Computed values

r²SCAN+rVV10 gives an isolated HfO$_2$(111) slab of 2 cation planes constructed from the rhombohedral R3 phase (bare slab, face polarity assigned from the unrelaxed cut, indices in the 5.1 × 5.1 × 5.1 Å basis) (remark: not checked against measurements; the film left that phase as it relaxed, and what it became depends on the search) a spacing between cation layers 1 and 2 (counted from the polarization's positive face) of 2.825 Å.
r²SCAN+rVV10 gives a free-standing (101) slab of tetragonal (P42/nmc) ZrO$_2$ with 4 cation layers (indexed with a = 3.6 Å, b = 3.6 Å, c = 5.2 Å, no adsorbates) (remark: not checked against measurements) a spacing between cation layers 1 and 2 (counted from the surface, mean of both faces) of 2.904 Å and a spacing between cation layers 2 and 3 (counted from the surface, mean of both faces) of 2.945 Å.
r²SCAN+rVV10 gives a free-standing (011) film of 8 cation layers cut from polar orthorhombic (Pca21) Hf0.5Zr0.5O2 (polar axis c, Hf and Zr in alternate planes, at -1.5% biaxial strain, bare, faces named by its polarization as cut) (remark: not checked against measurements; the film left that phase as it relaxed, and what it became depends on the search) a spacing between cation layers 1 and 2 (counted from the polarization's positive face) of 1.181 Å, a spacing between cation layers 2 and 3 (counted from the polarization's positive face) of 2.496 Å, a spacing between cation layers 3 and 4 (counted from the polarization's positive face) of 1.324 Å, a spacing between cation layers 4 and 5 (counted from the polarization's positive face) of 2.399 Å, a spacing between cation layers 5 and 6 (counted from the polarization's positive face) of 1.325 Å and a spacing between cation layers 6 and 7 (counted from the polarization's positive face) of 2.496 Å.